At the r²SCAN level, LiAlSiO₄ [I4̄, tetragonal] shows a calculated minimum direct band gap of 6.47 eV.
According to HSE06, Li₂Hf₃O₇ [P2₁, monoclinic] has a heat of formation of -3.20 eV atom⁻¹.